Computed values

| compound | case | method | remark | highest occupied state of the slab's upper half relative to the vacuum level [eV] | LUMO energy of the top half of the slab with respect to the vacuum level [eV] |
|---|---|---|---|---|---|
| GaAs(110) (initially clean) + 2.2 HCl(ads) per nm² | 1.35 nm² cell | r²SCAN+rVV10 | this method missed its lab check on level shifts | -5.82 | -4.41 |